Formula; Case; Theory; Remark; Solute binding energy at the most stable site relative to a substitutional site in bulk TiN, negative if bound [eV]
substitutional Cl on the N site at the Σ5 (210)/[001] STGB of rock-salt TiN; area per solute atom of 0.80 nm²; PBEsol; "not checked against measurements; the solute relaxes over 1 Å off that site"; -2.64